antifluorite Li2S (1 1 0), 4.0 Å film by RPBE -> electron affinity χ 0.6 eV
Bi2Te2S (space group R3m), sheet, 1 layer by PBE+D3 (remark: doubtful) -> electron affinity χ 4.1 eV
Sb4S3Se3, sheet by r2SCAN+rVV10 -> electron affinity χ 4.4 eV
TlBiSeTe (11-20) (space group #160), 4.4 Å film by DFT (PBEsol) -> electron affinity χ 3.6 eV
Ga2Te3 (11-20) (space group #166), 4.1 Å film by DFT (PBEsol) -> electron affinity χ 4.3 eV
Hf2ZrS3Se3 (space group Cm), sheet, 3 layers by PBE+D3(BJ) -> electron affinity χ 5.2 eV
WMoS3Te (space group Pm), sheet, 1 layer by PBE0@PBE (remark: doubtful) -> electron affinity χ 3.7 eV
Zn2STe (11-20) (space group #160), 4.1 Å film by DFT (PBE) -> electron affinity χ 3.2 eV
Pb4SnS3Te2 (space group I4mm), (010) surface, 6.2 Å film by DFT (r2SCAN) -> electron affinity χ 3.0 eV
Tl2O, oxygen-site nitrogen in a sheet, 11.1% N by HSE06@PBE -> electron affinity χ 4.0 eV
rock-salt MgS (0 0 1), 5.2 Å film by MS2 -> electron affinity χ 2.2 eV
AgBiS (0 1 0) (space group #62), 4.4 Å film by HSEsol -> electron affinity χ 4.6 eV
Al2NP (11-20) (space group #156), 5.2 Å film by DFT (PBE) -> electron affinity χ 4.0 eV
zinc-blende SiC (1 1 0), 9.3 Å film, hydrogen-capped by PBEsol+D3 -> electron affinity χ 3.1 eV
HfO2 (space group P42/nmc), (100) surface, 10.8 Å film by DFT (PBE) (remark: doubtful: the cells may differ in a second way, such as a distortion that only some of them made, so their differences needn't come from the stated change) -> electron affinity χ 2.0 eV [measured: HfO2 (phase not stated): electron affinity = 2.5 eV]
alpha-Sn (1 1 0), 4.7 Å film, hydrogen-capped by DFT (PBE) -> electron affinity χ 3.8 eV
InGaAl2N4 (11-20) (space group #156), 6.5 Å film by DFT (PBE) -> electron affinity χ 4.2 eV
AlSb (1 1 0) (space group #216), 11.0 Å film by r2SCAN+D3(BJ) -> electron affinity χ 4.3 eV [measured: electron affinity = 3.65 eV (single crystal, (110) face, photoelectric threshold minus gap)]
Bi3SbSe2Te4, neutral tellurium vacancy (next to 1 Bi and 2 Sb) in a sheet, 20-atom cell by HSE06@PBE (remark: doubtful) -> electron affinity χ 4.6 eV
ZrS2, 2D slab by HSE06@PBE -> electron affinity χ 4.8 eV
LiCuClBr (11-20) (space group #156), 15.5 Å film by DFT (PBEsol) -> electron affinity χ 3.2 eV
GeSiO4 (0 0 1) (space group #4), 14.3 Å film by HSE06@PBE -> electron affinity χ 5.0 eV
Cd4As2S (11-20) (space group #156), 11.1 Å film by DFT (PBEsol) -> electron affinity χ 4.5 eV
GaSe (space group #187), 2D slab, 2 layers by PBE0@PBE -> electron affinity χ 3.3 eV [measured: GaSe (phase not stated): electron affinity = 3.35 eV]
Sr2HfSiO6 (1 1 0) (space group #225), 8.2 Å film by r2SCAN+D3(BJ) -> electron affinity χ 3.7 eV
Bi2O3 (space group P-421c), (001) surface, 5.5 Å film by DFT (PBEsol) -> electron affinity χ 4.0 eV
InGaN2 (space group Pmc21), (010) surface, 17.7 Å film by DFT (PBEsol) -> electron affinity χ 4.8 eV
1T-HfSe2 (space group P-3m1), sheet, 3 layers by DFT (PBE) -> electron affinity χ 5.0 eV
CdCl2 (space group R-3m), sheet, 3 layers by SCAN -> electron affinity χ 4.1 eV
Mg2ZnO3, (10-10)-oriented film, about 10 Å thick ({211} on the underlying cubic axes) by DFT (PBEsol) -> electron affinity χ 3.9 eV
ZrO2, (100)-oriented film, about 7 Å thick, with Se for the outermost O by DFT (r2SCAN) -> electron affinity χ 5.3 eV
tetragonal LaOCl (1 0 0) (space group #129), 12.4 Å film by BLYP -> electron affinity χ 1.2 eV